Simulation summary

According to r2SCAN ΔSCF on r2SCAN+rVV10 geometries, an N atom (in C2H6N; bonded to 2 C, and to Hf of the surface; N-C 1.45 to 1.46 Å, N-surface Hf 2.14 Å) of the adsorbed product of the step Hf(NMe2)3* → Hf(NMe2)2* + NMe2* (earlier: Hf(NMe2)4 dissociates at its bond to NMe2) on bare monoclinic HfO2(-111) (coverage 0.76 per nm²) (remark: its lab check passed, but had no case like this; the product may have lower forms) has a core-level N 1s binding energy (from the vacuum level of the adsorbate-free surface, calibrated to one measured line) of 402.14 eV. According to r2SCAN, Hf substituting for Al next to a H interstitial defect in α-Al2O3 (R-3c) (spin-polarized, total moment 0 μB at charge state +2 and 1 μB at charge state +1, not the lowest-energy structure but a metastable one at charge state +1) (remark: one charge is never the lowest (negative U); the pair isn't bound at some charges; from an extrapolated curve; such barriers missed their lab check, and real ones can be far lower) has a classical capture barrier from the configuration-coordinate curves (electron capture at charge +2) of 0.01 eV and a Marcus capture barrier (electron capture at charge +2) of 0.01 eV. At the HSE06 ΔSCF on r2SCAN+rVV10 geometries level, a surface Si atom (bonded to F and 2 Si, and to F of the adsorbate; 1.5 Å below the adsorbate-free surface's top heavy atom) beside reacted NF3 (split into N (on Si) and 3 × F (on Si)) on Si(100)-(2×1) with two F atoms per dimer, one at each end (adsorption density 0.85 nm⁻²) (remark: other products may be lower) shows a core-level Si 2p3/2 binding energy (from the vacuum level of the adsorbate-free surface, calibrated to one measured line) of 107.88 eV and a core-level Si 2p3/2 binding-energy shift (relative to the substrate's own line) of 2.16 eV. According to binary-encounter-Bethe (BEB) theory on G0W0 levels//ωB97X-D3(BJ), gaseous H2CS (name: thioformaldehyde) (remark: this method missed its lab check) has a peak total electron-impact ionization cross section of 6.63 Å². At the r2SCAN level, Nb substituting for Mg in MgZn7Se8 (F-43m) (alloy with ordered site occupancies) shows a Bader charge of the Nb atom (defect charge +3) of 1.77 e, a Bader charge of the Nb atom (defect charge +2) of 1.64 e, a Bader charge of the Nb atom (defect charge +1) of 1.45 e and a Bader charge of the Nb atom (defect charge 0) of 1.22 e. At the rev-vdW-DF2 level, SiH4* dissociation to SiH3* + H* over Si-precovered, Si-terminated tetragonal WSi2(112) (7.2 adatoms/nm²) (in-plane cell area 1.24 nm²) shows a Si-H distance in the transition state (breaking bond) of 1.74 Å, a magnitude of the transition state's imaginary frequency (rigid slab) of 182 cm-1, a net Bader charge on the adsorbate in the transition state of -0.28 e and a zero-point correction to the forward barrier of -0.04 eV. According to HSE06, Ca substituting for Ga in Ga3AlP4 (P-43m) (alloy with ordered site occupancies) (remark: not checked against measurements) has a zero phonon line (electron capture at charge 0) of 2.02 eV, a relaxation energy (electron capture at charge 0) of 0.23 eV, a mean phonon energy (electron capture at charge 0) of 30 meV, a lower bound on the Huang Rhys factor (electron capture at charge 0) of 7.9, a classical barrier to nonradiative capture (electron capture at charge 0) of 3.38 eV and an emission peak if radiative (electron capture at charge 0) of 1.78 eV. At the r2SCAN level, an O atom (bonded to 2 Ga and 1 Zn; 2.88 Å from the defect) at an O vacancy holding one H (charge -1; as H on metal; the missing O was bonded to 2 In and 2 Zn; nearest metals Zn at 1.7 Å, Zn at 1.9 Å, In at 2.4 Å, Zn at 2.5 Å and Ga at 3.2 Å) in amorphous indium gallium zinc oxide with an atomic ratio of In:Ga:Zn = 3:1:1 (remark: not checked against measurements; a learned potential made the glass; it may ionize in a larger cell; metals trap two of the electrons, and in HSE06 such forms are almost never as stable as charge +1; includes a lasting rearrangement of the glass; without the cell's charged background, about 0.2 eV higher per unit of positive charge; with the core hole its sign may differ) shows an initial-state O 1s binding-energy shift (relative to its element's mean in the defect-free film) of 0.14 eV and an initial-state O 1s binding-energy shift (relative to the same atom without the defect) of -0.02 eV. According to r2SCAN, an Na atom dissolved interstitially in amorphous Ru70Ta30 (initially placed in the largest voids and relaxed, averaged over sites) (remark: not checked against measurements; a learned potential made the glass) has a solution energy (against bulk Na) of 2.68 eV. At the HSE06 level, a Ga atom (bonded to 3 N at 1.96 to 2.06 Å and 1 Ga at 2.76 Å; 2.3 Å from the defect's centre; 0.9 Å into the GaN from the interface at the Ga face (0001) of GaN) at an N vacancy with added F (charge 0; 2.2 Å into the GaN from the interface at the Ga face (0001) of GaN) in a stack of pseudomorphic Al0.25Ga0.75N/GaN(0001) (remark: one small model of the interface; the alloy is an ordered stand-in) shows an intrinsic-atomic-orbital (IAO) charge of Ga (ground state) of 0.65 e. At the r2SCAN+rVV10 level, the ligand transfer F* + In(CH3)3 → CH3* + InF(CH3)2, which hands CH3 to a top Li atom (originally bonded to 5 F) on (100) facet of LiF (surface area of 1.18 nm² per cell) (remark: not checked against measurements; the ligand ends on another atom) shows a reaction energy (from the separated reactants to the separated products) of 2.27 eV. According to r2SCAN, aluminum diffusion along the coincidence-site-lattice interface between rhodium (111) and titanium-terminated TiN(111) (coincidence-site match of 16:13 surface cells, θ = 13.9°, TiN strain -0.4%, -0.4%) (remark: this method missed its lab check; an idealized interface) has an energy of the substitutional Al above the most stable state of Al there of 0.00 eV. According to rev-vdW-DF2, an ordered monolayer of the alcohol C4H10O (R-OH → RO* + ½ H2, R = butyl) on bare Ir(111) substrate (molecules packed at 5.24 per nm², 1 to a cell) (remark: this kind of calculation missed its lab check) has a monolayer thickness (from the uncoated surface's top atom to the molecules', not counting H) of 6.1 Å. At the HSE06 on r2SCAN geometries level, an H atom (neighbours In at 1.79 Å (which has 4 O), Ga at 2.09 Å (4 O); nearest O at 2.38 and 2.52 Å) at interstitial H (charge -1; as H on metal; nearest metals In at 1.8 Å, Ga at 2.1 Å, In at 2.7 Å, In at 2.9 Å and In at 3.3 Å) in amorphous In-Ga oxide (In:Ga = 3:1) (remark: such values missed their lab check, which had only other elements; a learned potential made the glass; usually not the lowest form at this charge) shows a quadrupole coupling C_Q of ²H of 0.048 MHz and a field-gradient asymmetry η of 0.32. According to RPBE//rev-vdW-DF2, the loss of H from Rh(acac)(CO)2* to give Rh(CH3C(O)CHC(CH2)O)(CO)2* and H* on Rh(111) precovered by Al at 11.4 per nm² (1.57 nm² cell, acac: acetylacetonate) (remark: the surface itself rearranges; a bond is so stretched that an adsorbate may be little more than its pieces; it may split as it lands; the layer has a lower arrangement that the search missed; the search may have missed a lower arrangement of the layer; further bonds break past the saddle) has an activation barrier from the adsorbed reactant of 1.33 eV. According to PBEsol ΔSCF on r2SCAN+rVV10 geometries, a surface Ni atom (bonded to 6 Si, and to Hf of the adsorbate; 1.3 Å below the adsorbate-free surface's top heavy atom; one of 2 alike) beside reacted HfI4 (split into HfI2 (on Ni and Si), I (on Ni) and I (on Si)) on bare NiSi(010), in the setting Pnma, whose b is the shortest axis (coverage 0.89 per nm²) (remark: its lab check passed, but had no case like this; the thin slab distorts; the surface is metastable, as it has a lower form; its calibration, in a metal, may not carry over; other products may be lower) has a core-level Ni 2p3/2 binding energy (from the Fermi level, calibrated to one measured line) of 853.14 eV. According to DD-PBE0 + transition-state theory with r2SCAN prefactors, vacant O site in amorphous Ga2O3 (structure 2, 180 atoms per cell) (remark: a learned potential made the glass; not checked against measurements; the highest saddle's energy is only estimated) has a log10 of the defect's diffusivity in cm²/s (at 100 °C, Fermi level at the conduction band minimum, with trapping at charge 0) of -49.1. According to HSE06, Mg on Si's site next to interstitial O in 4H-SiC (P63mc) (in its lowest form at each charge) (remark: not checked against measurements) has a relaxation volume (charge -1, Fermi level at the valence band top) of 16.7 Å³, a relaxation volume (charge -1, Fermi level at the conduction band bottom) of 16.3 Å³, a slope of the formation energy with tensile biaxial strain in the (001) plane (charge -1, Fermi level at the valence band top) of -313 meV/%, a slope of the formation energy with tensile strain under uniaxial stress along [100] (charge -1, Fermi level at the valence band top, minimum over orientations) of -140 meV/% and a slope of the formation energy with tensile strain under uniaxial stress along [100] (charge -1, Fermi level at the valence band top, maximum over orientations) of -90 meV/%. At the DD-PBE0 on HSE06 geometries level, Rh substituting for Zr in baddeleyite (ZrO2) (charge +1, spin 1, about C1 symmetry, nucleus: O with 1 Rh at 2.03 Å and 3 Zr at 2.19 to 2.32 Å, 2.03 Å from the atom with the most spin) shows an isotropic ¹⁷O hyperfine coupling a of 0.02 MHz, an axial ¹⁷O hyperfine coupling b (A∥ = a + 2b) of 2.79 MHz, a quadrupole coupling eQVzz/h of ¹⁷O of -4.21 MHz and a net spin on the atom (in its Voronoi cell) of 0.046 electrons. At the r2SCAN+rVV10 level, the 6-cation-layer unsupported (101) slab of anatase TiO2 (space group I41/amd) ((2×1) slab cell, clean, 1 Be-for-Ti substitution and 1 V_O per 39 Å² surface unit cell, dopants in the surface cation plane) (remark: not checked against measurements) shows a solution energy (taking up wurtzite BeO and giving off rutile TiO2) of 1.336 eV per Be and a change on doping in the vacuum-level step (face near the dopants minus far face) of 0.14 eV. According to optB88-vdW on rev-vdW-DF2 geometries, an ordered monolayer of the sulfonic acid C6H6O3S (R-SO3H → RSO3* + H*, R = phenyl, H* on a surface anion) on uncoated RuO2(110) substrate (molecules packed at 5.1 per nm², 2 to a cell) (remark: this kind of calculation missed its lab check; r2SCAN+rVV10's magnetism here may be an artefact; such changes were mostly too negative; noisy by about 0.05 eV; not every molecule is bonded to the surface; without spin, though the layer may be magnetic) has a change in work function on coating of 0.72 eV. At the ωB97M-V//ωB97X-D3(BJ) level, the gas-phase reaction BBr2OH + H2O → BBr(OH)2 + HBr (remark: this method missed its lab check on activation energies) shows an activation enthalpy at 298 K (from separated reactants, singlet path) of 26.4 kJ/mol. At the r2SCAN level, an O interstitial defect in Ta5N6 (P63/mcm) (most stable position, O coordination: 3 Ta + 4 N) (remark: the real crystal is probably full of vacancies, unlike this ideal one) shows a vibrational energy ħω of O in the fixed host (lowest of three modes) of 56 meV, a vibrational energy ħω of O in the fixed host (middle of three modes) of 81 meV and a vibrational energy ħω of O in the fixed host (highest of three modes) of 85 meV. According to rev-vdW-DF2, an overlayer of CH3C on Al-terminated Ni2Al3(10-11) (in-plane cell area 1.21 nm²) has a work function (0.8 per nm²) of 3.76 eV, a mean Bader charge per adsorbate (0.8 per nm²) of -2.27 e, a work function (4.1 per nm²) of 3.49 eV, a mean Bader charge per adsorbate (4.1 per nm²) of -2.20 e, a work function (5.0 per nm²) of 3.56 eV and a mean Bader charge per adsorbate (5.0 per nm²) of -2.11 e. At the HSE06 on r2SCAN geometries level, Zn2SnO4 (P4122) with 12.5% of the Sn sites occupied by Ti (1.5×10²¹ cm⁻³) (regularly spaced neutral dopants, constrained to the pristine r2SCAN cell, no SO coupling) (remark: this method missed its lab check; other states lie between the host-like edges) shows a calculated change in the band gap on doping (between the host-like band edges) of 0.159 eV. At the rev-vdW-DF2 level, a bilayer of α-In2Se3-type In2S3 (fourfold side down) on α-In2Se3-type In2S3 (fourfold side up) in AcBbA BcCaB stacking (under a vertical pressure of 1 GPa, sites lettered from the bottom, anions in capitals) (remark: not checked against measurements; a layer's own planes slip at some shifts, so it may keep its form only by symmetry) shows an interlayer spacing between the facing atomic planes of 2.784 Å, an electrostatic potential step (vacuum above minus below) of 13.1 mV, an interlayer shear mode of rigid layers of 18.5 cm-1, an interlayer breathing mode of rigid layers of 32.1 cm-1 and a mean electrostatic potential at the upper layer's atoms minus the lower's of 13.1 mV. According to rev-vdW-DF2, the band of the Si-O stretch of OH bonded to Hf and Si (one mode per cell) at the reacting site after the step O-Hf(OMe)3* + H2O → O-Hf(OH)(OMe)2* + MeOH (earlier: Hf(OMe)4 monomer binds at O-H and loses OMe as MeOH) on OH-terminated α-cristobalite SiO2(101) with 4.9 single Si-OH groups per nm² (in-plane cell area of 1.6 nm²) (remark: the product may have lower forms) has a mean length of the stretching bonds of 1.680 Å. At the LAK on r2SCAN geometries level, a Ga atom (neighbours O at 1.82, 1.86, 1.90 and 1.94 Å; nearest metal Ga at 3.13 Å; 3.87 Å from the defect) at an O vacancy holding one H (charge 0; as H on metal; the missing O was bonded to 2 Ga and 2 Zn; nearest metals Ga at 1.8 Å, Ga at 2.0 Å, Zn at 2.1 Å, Zn at 2.7 Å and Zn at 2.8 Å) in Ga-Zn-O in the amorphous phase (Ga:Zn at. ratio 2:1) (remark: not checked against measurements; a learned potential made the glass; the isotropic part lacks core polarization; this form is never the stable one in HSE06) shows an isotropic ⁶⁹Ga hyperfine coupling of 205 MHz, a principal ⁶⁹Ga hyperfine value (smallest in size) of 201 MHz, a principal ⁶⁹Ga hyperfine value (middle in size) of 201 MHz and a principal ⁶⁹Ga hyperfine value (largest in size) of 214 MHz. At the LAK on r2SCAN geometries level, an O atom (bonded to 1 In, 2 Ga and 1 Zn at 1.98 to 2.15 Å) in amorphous indium gallium zinc oxide with an atomic ratio of In:Ga:Zn = 3:2:1 (sample 6, generated by quenching, no defect introduced) (remark: such values missed their lab check; a learned potential made the glass) shows a quadrupole coupling C_Q of ¹⁷O of 1.94 MHz. At the HSE06-D3(BJ) on r2SCAN+rVV10 geometries level, a bilayer of GaSe-type Ga2SSe (Se-Ga-Ga-S from the bottom) on GaS sliding from AbbA BaaB to AbbA CbbC stacking (site order bottom to top, uppercase = anion, coherently strained layers) (remark: not checked against measurements) shows a change in the electrostatic potential step (vacuum above minus below) of -4.7 mV and a switchable 2D polarization (half the magnitude of the change in the vertical dipole per area) of 0.021 pC/m. At the r2SCAN+rVV10 level, the etch step (*N)SiF3 + H2O(g) → *NH + SiF3(OH)(g) (H2O breaking the last Si-N back bond; once the site has reacted with 2 HF) on β-Si3N4(0001) with 6.0 F and 6.0 NH per nm² (1.50 nm² cell) shows a zero-point correction to the activation barrier (from the adsorbed state) of -0.06 eV, a zero-point correction to the transition-state energy (relative to the separated reactants) of 0.00 eV, a zero-point correction to the adsorption energy before reaction of 0.07 eV and a zero-point correction to the reaction energy (from the separated reactants to the separated products) of 0.05 eV. According to ωB97M-V/SMD//B3LYP-D4, the second saddle point on the path by which water cleaves the Si–O bond of the SiO2 model compound Si(OSiH3)(OH)2-OH in aqueous solution (3 further explicit waters, in pure water, associative path; at this point: 2 H transfers) has a Si-O Wiberg bond order (bond to the leaving group) of 0.64, an intrinsic atomic orbital charge on the central Si of 1.86 e and an intrinsic atomic orbital charge on the leaving O of -0.88 e.